First-principles data

Formula & Symmetry & System & Functional & Volume per atom [A^3/atom] \\
\hline
Pb$_5$HgSe$_6$ & C2/m, no. 12 & - & optPBE-vdW & 30 \\
TiRu2IrAl2 & Cmmm & - & DFT (r2SCAN) & 14 \\
ReO3-type calcium hexafluorozirconate & - & +0.8% biaxial strain in the (001) plane & DFT (r2SCAN) & 20 \\
BaMnWO6 & P312 & - & hybrid DFT (HSE06) & 14 \\
Sn$_3$Si$_2$Ge$_2$C$_3$ & Cm, no. 8 & - & DFT (LDA) & 16 \\
Mg3ZnSe4 & Cm & - & r2SCAN+D3(BJ) & 25 \\
Rb2ICl & Amm2 & - & HSEsol & 42 \\
In2AsSb & Cm & - & WC & 31 \\
Y2O2Te & I4/mmm & +0.8% uniaxial strain along [100] & DFT (LDA) & 18 \\
GaAl$_2$As$_2$Sb & Imm2, no. 44 & +2.4% biaxial strain in the (010) plane & DFT (r2SCAN) & 26 \\
MoPd & Pmma, no. 51 & - & rev-vdW-DF2 & 15 \\
SrBi2O4 & R-3m & +4.5% uniaxial strain along [11-20] & PBEsol+D3(BJ) & 19 \\